Crystal; Case; Method; Remark; Result
low-density amorphous InGaZnO4 (4.75 g/cm³); 24 Ga atoms, quenched structure 6, no defects; HSE06 on r2SCAN geometries; "such values missed their lab check; a learned potential made the glass"; "average magnitude of the ⁷¹Ga quadrupole coupling constant C_Q over all Ga atoms 18.4 MHz; mean absolute value of C_Q (eQV_zz/h) for ⁷¹Ga in the 22 GaO4 units 18.8 MHz"
non-crystalline In–Ga–Zn oxide with [In]:[Ga]:[Zn] = 2:1:1; 18 Ga atoms, quenched structure 3, no defects; HSE06 on r2SCAN geometries; "such values missed their lab check; a learned potential made the glass"; "average magnitude of the ⁷¹Ga quadrupole coupling constant C_Q over all Ga atoms 15.9 MHz; mean absolute value of C_Q (eQV_zz/h) for ⁷¹Ga in the 12 GaO4 units 16.6 MHz; mean absolute value of C_Q (eQV_zz/h) for ⁷¹Ga in the 5 GaO5 units 15.2 MHz"